Formula  Case  Theory  Bader charge of one La atom 4.1 Å from the defect center [e]  Bader charge of one O atom 4.2 Å from the defect center [e]  Mean QTAIM charge q(O) of 2 atoms 4.3 Å from the centre of the defect [e]  Bader charge of one La atom 5.8 Å from the defect center [e]
A-type lanthanum sesquioxide  (Si$_{La}$–N$_{O}$) defect complex, q = -2, O site (6 × La, 2.73 Å)  r2SCAN  2.05  -1.36  -1.37  2.07